crystal, symmetry, case, functional, E_sol(Zr_Hf) [eV], solution energy of Zr on the Hf site at saturation [eV], volume change per Zr atom substituting for Hf [Å3]
hcp Hf, P63/mmc, dilute Zr solute, r²SCAN, 0.03, 0.07, 1.1